## C10H8CoN8O2 [P-1], (100) face, outermost layer a half-occupied layer of O2H2, subsurface a half-occupied layer of H, CNH2 (out of C2N2H2), a half-occupied layer of C, H, CN (out of C2N2H2), a half-occupied layer of H, H, a half-occupied layer of O2H2 and N
r²SCAN+rVV10 results
displacement of surface hydrogen atoms away from the middle of the slab: -0.21 Å
displacement of surface oxygen atoms away from the middle of the slab: -0.21 Å

## BaAl2Ge2 [Pnma], (001) surface, ending in Ba over Ge
DFT (r2SCAN) results
displacement of surface barium atoms away from the middle of the slab: -0.09 Å

## CoMn2Sn3 [Cmmm], (010) face, outermost layer a half-occupied layer of CoSn, subsurface Sn
DFT (r2SCAN) results
displacement of surface tin atoms away from the middle of the slab: 0.09 Å
displacement of surface cobalt atoms away from the middle of the slab: -0.25 Å

## InP3 [R-3m], (01-12) surface, ending in In over P
DFT (r2SCAN) results
displacement of surface indium atoms away from the middle of the slab: -0.55 Å

## B4Ir3Zr [P6_3/m], (0001) face, outermost layer a half-occupied layer of B, subsurface ZrIr3B3
DFT (r2SCAN) results
displacement of surface boron atoms away from the middle of the slab: -0.45 Å

## tau7-Al3Fe2Si3, (011) face, outermost layer Si, subsurface Si and Fe3Al4Si
DFT (r2SCAN) results
displacement of surface silicon atoms away from the middle of the slab: -0.12 Å

## As4Cu2Mg2Sr3 [P-3m1], (0001) face, outermost layer Mg, subsurface As
DFT (r2SCAN) results
displacement of surface magnesium atoms away from the middle of the slab: -0.13 Å

## HfSe3 [P21/m], (10-1) surface, ending in half a plane of Se over Hf, half a plane of Se and Se
r²SCAN+rVV10 results
displacement of surface selenium atoms away from the middle of the slab: -0.04 Å

## InPt2Sc2 [P4/mbm], (110) face, outermost layer a half-occupied layer of In, subsurface Sc
DFT (r2SCAN) results
displacement of surface indium atoms away from the middle of the slab: -0.07 Å

## chalcopyrite-ordered In0.5Ga0.5As, (101) face, outermost layer a half-occupied layer of As, subsurface In
r²SCAN+rVV10 results
displacement of surface arsenic atoms away from the middle of the slab: -0.28 Å

## Al8Ir2V [Immm], (100) face, outermost layer Al8Ir2V, subsurface Al8Ir2V
DFT (r2SCAN) results
displacement of surface aluminum atoms away from the middle of the slab: 0.02 Å
displacement of surface vanadium atoms away from the middle of the slab: -0.21 Å
displacement of surface iridium atoms away from the middle of the slab: -0.10 Å

## TiIrPtAl [I-4m2], (112) surface, ending in TiIrPtAl over TiIrPtAl
DFT (r2SCAN) results
displacement of surface platinum atoms away from the middle of the slab: -0.10 Å
displacement of surface iridium atoms away from the middle of the slab: -0.15 Å
displacement of surface aluminum atoms away from the middle of the slab: 0.05 Å
displacement of surface titanium atoms away from the middle of the slab: -0.01 Å

## Co2P-type FeMnP, (100) face, outermost layer Mn, subsurface Fe
DFT (r2SCAN) results
displacement of surface manganese atoms away from the middle of the slab: -0.32 Å

## Ni5Pt2 [C2/m], (001) face, outermost layer Ni, subsurface Ni and Pt
DFT (r2SCAN) results
displacement of surface nickel atoms away from the middle of the slab: -0.11 Å

## LiO2Ta [P6_3/mmc], (10-12) face, outermost layer O, subsurface Ta
DFT (r2SCAN) results
displacement of surface oxygen atoms away from the middle of the slab: -0.18 Å

## Rh2ScSi2 [I4/mmm], (101) face, outermost layer a half-occupied layer of Sc, subsurface Rh
DFT (r2SCAN) results
displacement of surface scandium atoms away from the middle of the slab: -0.44 Å

## Au3BaCa [Cmcm], (010) face, outermost layer Ca, subsurface Au
DFT (r2SCAN) results
displacement of surface calcium atoms away from the middle of the slab: -0.05 Å

## cubic CaO3Ti [Pm-3m], (210) face, outermost layer a half-occupied layer of CaO, subsurface TiO2
DFT (r2SCAN) results
displacement of surface calcium atoms away from the middle of the slab: -0.21 Å
displacement of surface oxygen atoms away from the middle of the slab: -0.17 Å

## GdTaO4 [P2/c], (001) surface, ending in O over O and GdTa
DFT (r2SCAN) results
displacement of surface oxygen atoms away from the middle of the slab: -0.21 Å

## Nb2NiP [P21/m], (001) surface, ending in Nb over P
DFT (r2SCAN) results
displacement of surface niobium atoms away from the middle of the slab: -0.38 Å

## InLaO3 [P6_3/mmc], (10-11) face, outermost layer a half-occupied layer of La, subsurface 2 O
DFT (r2SCAN) results
displacement of surface lanthanum atoms away from the middle of the slab: -0.23 Å

## Bi2O4Pd [P4/ncc], (111) face, outermost layer a half-occupied layer of Bi, subsurface O, O, BiPdO, O, a half-occupied layer of Bi and O
DFT (r2SCAN) results
displacement of surface bismuth atoms away from the middle of the slab: -0.31 Å

## Nb9MoO25 [C2], (100) surface, ending in O over Nb, O (out of NbO), half a plane of O, Nb (out of NbO), O, O and O
r²SCAN+U results
displacement of surface oxygen atoms away from the middle of the slab: 0.22 Å

## BiSbY2 [R-3m], (10-14) face, outermost layer BiSbY2, subsurface BiSbY2
r²SCAN+rVV10 results
displacement of surface yttrium atoms away from the middle of the slab: -0.12 Å
displacement of surface antimony atoms away from the middle of the slab: 0.09 Å
displacement of surface bismuth atoms away from the middle of the slab: 0.16 Å